Calculated properties

| Crystal | Symmetry | Case | Functional | on-site force constant of Gd along the softest direction [eV/Å²] | Intermediate principal value of the onsite force-constant tensor Φ_ii of the gadolinium atom [eV/Å²] | Maximum principal value of the onsite force-constant tensor Φ_ii of the gadolinium atom [eV/Å²] |
|---|---|---|---|---|---|---|
| bixbyite In2O3 | Ia-3 | Gd on In's site, C2-symmetric In site, neutral | HSE06 | 14.7 | 17.8 | 19.3 |